Calculated properties

Within PBE0-D3(BJ)//ωB97X-D3(BJ), the vapor-phase oxidative addition (OA) step RhCl(PF3) + HBr → RhHBrCl(PF3) (remark: the same calculation in ωB97M-V missed its lab check on activation energies) is found to have a ΔH‡(298 K) relative to separated reactants on the triplet surface of -14.6 kJ/mol.
Within ωB97M-V//ωB97X-D3(BJ), the gas-phase abstraction Mo((CH3)3CN)2(N(CH3)2)2 + H → Mo((CH3)3CN)2(CH3NCH2)(N(CH3)2) + H2 (remark: this method missed its lab check on activation energies) is found to have a 298 K activation enthalpy for the doublet channel measured from the separated-reactant asymptote of 10.3 kJ/mol.
Within CCSD(T)//ωB97X-D3(BJ), the metathesis reaction AlH(C2H5)2 + SiH4 → AlH2(C2H5) + SiH3CH2CH3 in the gas phase (remark: not checked against measurements) is found to have an activation enthalpy at 298 K relative to the separated reactants on the singlet surface of 88.1 kJ/mol.
Within CCSD(T)//ωB97X-D3(BJ), the gas-phase protolysis In(CH3)3 + HBr → In(CH3)2Br + CH4 (remark: the same calculation in ωB97M-V missed its lab check on activation energies; its basis overbinds saddles with such heavy atoms, so the barrier is probably too low) is found to have an activation enthalpy at 298 K relative to the separated reactants on the singlet surface of 2.1 kJ/mol.
O + Al(CH3)3 → OH + Al(CH2)(CH3)2 (abstraction, gas phase) was studied in r²SCAN-D4//ωB97X-D3(BJ) (remark: the same calculation in ωB97M-V missed its lab check on activation energies; the saddle lies below the separated products), where its ΔH‡(298 K) relative to separated reactants on the triplet surface equals -155.0 kJ/mol.
Within ωB97M-V//ωB97X-D3(BJ), the gas-phase protolysis Al(CH3CH(CH3)O)(CH3)2 + HI → Al(CH3CH(CH3)O)(CH3)I + CH4 (remark: this method missed its lab check on activation energies) is found to have an activation enthalpy at 298 K relative to the separated reactants on the singlet surface of 17.4 kJ/mol.
Within PBE0-D3(BJ)//ωB97X-D3(BJ), the gas-phase abstraction Ti(CH3)2Cp2 + NH2 → Ti(CH2)(CH3)Cp2 + NH3 (remark: the same calculation in ωB97M-V missed its lab check on activation energies) is found to have a 298 K activation enthalpy for the doublet channel measured from the separated-reactant asymptote of -0.1 kJ/mol.
the metathesis reaction Pt(CH3)F5 + Al(CH3)3 → Pt(CH3)2F4 + Al(CH3)2F in the gas phase was studied in r²SCAN-D4//ωB97X-D3(BJ) (remark: not checked against measurements; a species has a lower, rearranged form; a lower saddle may exist; strong spin-orbit coupling is left out; a species is a high-lying triplet, not what would really form), where its ΔH‡(298 K) relative to separated reactants on the triplet surface equals -276.9 kJ/mol.
the gas-phase ligand exchange GaH(CH3)2 + SiH4 → GaH2(CH3) + SiH3CH3 was studied in ωB97M-V//ωB97X-D3(BJ) (remark: not checked against measurements), where its activation enthalpy at 298 K relative to the separated reactants on the singlet surface equals 113.8 kJ/mol.
the gas-phase abstraction Sc(Me-amd)Cp2 + CH3 → Sc(CH3NC(CH2)NCH3)Cp2 + CH4 (Me-amd: N,N'-dimethylacetamidinate) was studied in r²SCAN-D4//ωB97X-D3(BJ) (remark: the same calculation in ωB97M-V missed its lab check on activation energies), where its 298 K activation enthalpy for the doublet channel measured from the separated-reactant asymptote equals 23.3 kJ/mol.
Within PW6B95-D3(BJ)//ωB97X-D3(BJ), the gas-phase ligand exchange SiH3N(CH3)2 + In(CH3)3 → SiH2(CH3)(N(CH3)2) + InH(CH3)2 (remark: not checked against measurements) is found to have an activation enthalpy at 298 K relative to the separated reactants on the singlet surface of 77.7 kJ/mol.
Within r²SCAN-D4//ωB97X-D3(BJ), the gas-phase abstraction Ru(cymene)(tmm) + F → Ru(cyclo[C(CH(CH3)2)CHCHC(CH2)CHCH])(tmm) + HF (cymene: p-cymene, tmm: trimethylenemethane) (remark: the same calculation in ωB97M-V missed its lab check on activation energies) is found to have a 298 K activation enthalpy for the doublet channel measured from the separated-reactant asymptote of -191.6 kJ/mol.